{"compound": "the reaction Mo(C2H5)F4* + H* → MoF4* + C2H6* on Mo(110)", "method": "RPBE//rev-vdW-DF2", "activation barrier from the separately adsorbed reactants [eV]": 1.11}